1. SnBa$_3$O [Imma]: DFT (PBEsol) ΔH$_f$ -1.5 eV/atom
2. Mn$_3$VGe$_2$C$_2$ [P3m1]: DFT (LDA) (remark: doubtful: it includes the strain energy of another functional's geometry) ΔH$_f$ -0.2 eV/atom
3. Ba2SrCaTe4 [Cmmm]: hybrid DFT (HSE06) ΔH$_f$ -1.9 eV/atom
4. Mo$_2$W$_3$Ta$_2$ [R-3m]: BEEF-vdW ΔH$_f$ -0.1 eV/atom